First-principles data

Within TASK, H interstitial near the 4H-SiC(11-20)/nitrided SiO2 interface (amorphous SiO2 layer, 2.1 Å away from interface 1, bonded to 1 nitrogen when the charge is +1 and to 1 silicon when it is -1) (remark: one site in one model; a metastable level in HSE06; its rebonding leaves an atom further out short of a bond; the same calculation in HSE06 missed its lab check) is found to have a transition level above valence band of 4H-SiC (0/-1) of 1.53 eV.